Simulation summary

ordered InAs0.75Sb0.25 (space group P1, #1), tin replacing antimony, 1/4 substitution by r2SCAN+SOC (remark: doubtful: it includes the strain energy of another functional's geometry) → substitutional energy 1.0 eV
Sc2Rh5B2Ge (space group P4/mbm), Ti substituting for Sc, 1 in 8 by GGA-PBEsol → substitutional energy 0.9 eV
ordered Sn0.1875Ge0.8125 (space group Cm, #8), indium replacing tin (site 1 of 3), 1/6 substitution by HSE (remark: doubtful: it includes the strain energy of another functional's geometry) → substitutional energy 0.5 eV
Au3Al2 (space group Pnma), In substituting for Au (next to 6 Al and 4 Au), 1 in 24 by HSE → substitutional energy 1.3 eV
rhombohedral BiBaO3 (space group R-3, #148), yttrium replacing bismuth (site 1 of 2), 1/6 substitution by r²SCAN → substitutional energy -6.8 eV
Rh2SrAs2 (space group P21/c, #14), lanthanum replacing strontium, 1/8 substitution by r²SCAN → substitutional energy -0.3 eV
β-WP2, iron replacing tungsten, 1/12 substitution by MACE-MPA-0 (machine-learned potential) → substitutional energy 1.0 eV
ZnLiCl3 (space group Cmc21, #36), gallium replacing zinc, 1/6 substitution by PBEsol+D3(BJ) (remark: doubtful: it includes the strain energy of another functional's geometry) → substitutional energy 1.3 eV
AgCsC2 (space group P42/mmc, #131), silicon replacing carbon, 1/16 substitution by HSE (remark: doubtful: it includes the strain energy of another functional's geometry) → substitutional energy 2.0 eV
ordered In0.25Ga0.75N (space group R3m, #160), zinc replacing indium, 1/4 substitution by r²SCAN → substitutional energy 0.6 eV
B3 AlP, palladium replacing aluminum, 1/27 substitution by optB88-vdW (remark: doubtful: it includes the strain energy of another functional's geometry) → substitutional energy 2.7 eV
B2 YIn (space group Pm-3m), Zr substituting for Y, 1 in 16 by GGA-PBEsol → substitutional energy 0.9 eV
beta-MoB2 (space group R-3m, #166), bromine replacing boron (site 1 of 2), 1/16 substitution by r²SCAN → substitutional energy 6.1 eV
Ti3Pt (space group Pm-3n), Mo substituting for Pt, 1 in 8 by BEEF-vdW (remark: doubtful: it includes the strain energy of another functional's geometry) → substitutional energy 2.6 eV
calcite-type TiBO3 (space group R-3c, #167), zirconium replacing titanium, 1/8 substitution by GGA-PBEsol → substitutional energy -0.3 eV
PdF2 (space group Pa-3), Sb substituting for Pd, 1 in 8 by GGA-PBEsol → substitutional energy -2.9 eV
NiAgCu2Al6 (space group P3m1), Mn substituting for Ni, 1 in 4 by GGA-PBEsol → substitutional energy 0.5 eV
WGe2 (space group I4/mmm), Cu substituting for Ge, 1 in 18 by PET-OMat-S (machine-learned potential) → substitutional energy 0.8 eV
MgTe2 (space group Pnnm, #58), antimony replacing tellurium, 1/32 substitution by PET-OMat-S (machine-learned potential) → substitutional energy 1.0 eV
Ta2GeO6 (space group Cc, #9), sulfur replacing oxygen (site 4 of 6), 1/24 substitution by r²SCAN → substitutional energy 4.9 eV
antiferroelectric ZrPbO3, silver replacing lead (8-fold site), 1/8 substitution by HSE (remark: doubtful: it includes the strain energy of another functional's geometry) → substitutional energy 3.2 eV
Bi2SrO4 (space group C2/m, #12), lutetium replacing strontium, 1/4 substitution by PET-OMat-S+D3(BJ) (machine-learned potential) → substitutional energy -1.9 eV
Mo3Pt2Cu3 (space group P-4m2), Ga substituting for Pt (next to 8 Cu and 4 Mo), 1 in 8 by HSE → substitutional energy 0.7 eV
Cd2SeTe (space group P3m1), Cl substituting for Te, 1 in 9 by GGA-PBEsol → substitutional energy -0.1 eV